Computed values

## monoclinic In8N7As (space group Cm)
AM05 results
D(E) averaged from about 0.4 eV below to about 0.4 eV above EF: 0.057 states/eV per atom

## rhombohedral ordered In0.5Ga0.5As0.25P0.75 (space group R3m)
MACE-MPA-0+D3(BJ) (machine-learned potential) results
heat of formation: -0.24 eV/atom

## Cs2Au2I3Cl3 (space group Fmm2)
GGA-PBE results
electron effective mass m*: 0.21 mₑ

## NbW3CrN5 (space group P3m1)
LDA results
remark: doubtful
highest spin magnetic moment among all atomic sites: 0.000 Bohr magnetons